DFT results

1. K2Dy2PaS6 [C2/m]: r2SCAN+rVV10 (remark: 4f levels left out) calculated minimum direct band gap 0.68 eV, calculated E$_{g}$ (with SOC) 0.56 eV
2. Tl2PdF6 [P-3m1]: r2SCAN meta-GGA ratio of bulk modulus to shear modulus 2.73, longitudinal acoustic velocity 2.58 km s⁻¹, S-wave velocity V$_{S}$ 1.28 km s⁻¹, mean sound speed 1.43 km s⁻¹, Debye temp. 170 K, minimum phonon thermal conductivity 0.45 W m⁻¹ K⁻¹
3. ZrCu$_{3}$Al$_{2}$ [No. 191]: r2SCAN meta-GGA Zr 4d projected DOS at the Fermi level (states/eV per Zr atom) 1.40, Cu 3d projected DOS at the Fermi level (states/eV per Cu atom) 0.12, Al 3p projected DOS at the Fermi level (states/eV per Al atom) 0.34
4. BaZnBiF [P4/nmm]: r2SCAN+rVV10 mean atomic volume 24.6 Å3/atom